Simulation summary

- a-InGaZnO$_4$ (low density, 4.75 g/cc), O atom (of a hydroxyl; neighbours Zn at 2.02 Å (which has 4 O), Zn at 2.12 Å (4 O), In at 2.15 Å (5 O); H at 0.978 Å; 0.98 Å from the defect) at interstitial H (charge +1; as a hydroxyl; nearest metals Zn at 2.3 Å, Zn at 2.4 Å, In at 2.6 Å, Zn at 2.7 Å and Ga at 2.9 Å): r2SCAN ΔSCF (remark: a learned potential made the glass; without the cell's charged background, about 0.2 eV higher per unit of positive charge) O 1s core-level shift (CLS) from the mean O binding energy in the pristine film 1.75 eV
- bare Cu(111), O atom (bonded to 3 Cu of the surface) of adsorbed atomic O, coverage 1.14 per nm²: r2SCAN ΔSCF on r2SCAN+rVV10 geometries (remark: not checked against measurements) E$_B$(O 1s) + Φ(adsorbate-free surface) − E$_B$(O 1s of O bonded to 2 H in gas-phase H$_2$O) -6.37 eV, initial-state O 1s binding energy shift (vs. O bound to 2 H in gaseous H$_2$O, work function of the adsorbate-free surface added) 0.16 eV, final-state (FS) term of the O 1s CLS (ref. O bound to 2 H in H$_2$O gas, adsorbate-free surface WF added) -6.53 eV
- amorphous In-Ga-Zn-O (In:Ga:Zn = 2:1:1), O atom (of a hydroxyl; neighbours In at 2.17 Å (which has 5 O), In at 2.29 Å (6 O), In at 2.37 Å (6 O); H at 0.986 Å; 0.99 Å from the defect) at interstitial H (charge +1; as a hydroxyl; nearest metals In at 2.5 Å, Ga at 2.7 Å, In at 2.7 Å, In at 2.8 Å and In at 3.1 Å): LAK ΔSCF on r2SCAN geometries (remark: a learned potential made the glass; without the cell's charged background, about 0.2 eV higher per unit of positive charge) O 1s core-level shift (CLS) from the mean O binding energy in the pristine film 1.86 eV
- adsorbate-free Rh (111) facet, O atom (bonded to H and C, and to Rh of the surface) of intact adsorbed CF3COOH, adsorbed at an areal density of 1.01/nm²: PBEsol ΔSCF on r2SCAN+rVV10 geometries (remark: not checked against measurements) O 1s BE shift (adsorbate-free surface WF added, ref. O bound to H and C in CF$_3$COOH gas) -3.63 eV
- clean (0001) face of Al$_2$O$_3$ in the alpha phase, O atom (in C3H5O2; bonded to C; accepting an H bond from O) of reacted EtCOOH (split into C3H5O2 (on Al) and H (on O)), adsorbed at an areal density of 0.73/nm²: r2SCAN ΔSCF on r2SCAN+rVV10 geometries (remark: not checked against measurements; other products may be lower) core-level O 1s binding-energy shift (relative to O bonded to C in gaseous EtCOOH) -1.03 eV, initial-state part of the O 1s shift (relative to O bonded to C in gaseous EtCOOH) 0.25 eV, final-state (screening) part of the O 1s shift (relative to O bonded to C in gaseous EtCOOH) -1.28 eV
- MIM structure with a monoclinic ZrO$_2$(010) dielectric, TiN(001) electrodes and 5.5 × 10¹⁴ cm⁻² of excess O, O atom (bonded to 3 Ti at 1.88 to 2.05 Å; bonded to the added Ti; 1.8 Å into the monoclinic ZrO2(010) from the electrode's outer plane) at Ti on Zr's site (3.0 Å into the monoclinic ZrO2(010) from the electrode's outer plane) in a stack: r2SCAN ΔSCF (remark: atoms' shifts narrowly missed their lab check; one small model of the interface) O 1s binding energy shift with respect to the same atom without the defect 0.21 eV
- W(110)/m-HfO$_2$(010)/W(110) stack with 5.6 extra O atoms per nm², O atom (bonded to 4 Hf at 2.10 to 2.22 Å; 3.2 Å from the defect's centre; 4.3 Å into the monoclinic HfO2(010) from the electrode's outer plane) at interstitial O (1.5 Å into the monoclinic HfO2(010) from the electrode's outer plane) in a stack: PBEsol ΔSCF on r2SCAN geometries (remark: atoms' shifts narrowly missed their lab check; one small model of the interface; the shift's zero is unsure by a few tenths of an eV) ΔBE(O 1s) vs. the defect-free m-HfO$_2$(010) mean at 3–5.5 Å from the metal 0.41 eV, initial-state O 1s binding-energy shift with respect to the mean peak position 3–5.5 Å from the metal in monoclinic HfO$_2$(010) without the defect 0.37 eV, final-state relaxation contribution to the O 1s binding energy shift relative to the average for atoms 3 to 5.5 Å from the metal in pristine monoclinic HfO$_2$(010) 0.04 eV
- Mo(110), with half a layer of O in threefold hollows (2×1), O atom (bonded to S) of intact adsorbed MeSO3H, coverage 0.89 per nm²: r2SCAN ΔSCF on r2SCAN+rVV10 geometries (remark: not checked against measurements; at best metastable, as a reacted form is lower) core-level O 1s binding-energy shift (relative to O bonded to S in gaseous MeSO3H, after adding the adsorbate-free surface's work function) -1.07 eV, initial-state part of the O 1s shift (relative to O bonded to S in gaseous MeSO3H, after adding the adsorbate-free surface's work function) 0.68 eV, final-state (screening) part of the O 1s shift (relative to O bonded to S in gaseous MeSO3H, after adding the adsorbate-free surface's work function) -1.75 eV
- non-crystalline In-Ga oxide of metal composition In:Ga = 3:1, O atom (of those within 4 Å) whose 1s level changes most at an O vacancy holding one H (charge +1): LAK ΔSCF on r2SCAN geometries (remark: not checked against measurements; a learned potential made the glass; without the cell's charged background, about 0.2 eV higher per unit of positive charge; some sites include a lasting rearrangement of the glass) O 1s ⟨ΔE$_b$⟩ over 12 sites (zero at the mean O binding energy of the film without defects) 0.04 eV, lowest O 1s core-level shift among 12 sites, relative to the mean O 1s binding energy of the defect-free film -0.57 eV, O 1s BE shift vs. the defect-free film's O mean (highest of 12 sites) 0.61 eV, ΔE$_B$(O 1s) averaged over the 3 sites with a first coordination shell of 2 In and 1 Ga, measured from the mean O value in the film without defects -0.08 eV, mean O 1s core-level binding-energy shift over the 4 sites bonded to 4 In (relative to the O mean in the defect-free film) -0.14 eV
- monoclinic gallium oxide, tungsten incorporated on the gallium sublattice, charge +3, on the Ga site with 6 O at 1.94 to 2.07 Å, atom: O with 1 W at 1.94 Å and 3 Ga at 1.95 to 2.26 Å, 1.9 Å from the defect: PBEsol ΔSCF on r2SCAN geometries (remark: such values missed their lab check) ΔE$_B$(O 1s) relative to the same site in the perfect lattice 1.44 eV, O 1s XPS chemical shift vs. the mean of all oxygen sites in the defect-free crystal 1.55 eV
- (101) surface of α-cristobalite SiO$_2$ with a single-silanol density of 4.9 nm⁻², O atom (in C10H11HfO; bonded to H and Hf; accepting an H bond from O, donating an H bond to O) of the adsorbed product of the step O-Hf(C5H5)2Cl* + H2O → O-Hf(C5H5)2(OH)* + HCl (earlier: HfCp2Cl2 binds at O-H and loses Cl as HCl), adsorbed at an areal density of 0.61/nm²: HSE06 ΔSCF on r2SCAN+rVV10 geometries (remark: not checked against measurements; the product may have lower forms) XPS chemical shift of O 1s vs. O bonded to 2 H in H$_2$O(g) -3.08 eV
- m-hafnium oxide, aluminum incorporated on the hafnium sublattice, charge -1, atom: O with 1 Al at 2.07 Å and 3 Hf at 2.13 to 2.27 Å, 2.1 Å from the defect: PBEsol ΔSCF on r2SCAN geometries (remark: such values missed their lab check) ΔE$_B$(O 1s) relative to the same site in the perfect lattice -0.48 eV, O 1s XPS chemical shift vs. the mean of all oxygen sites in the defect-free crystal -0.24 eV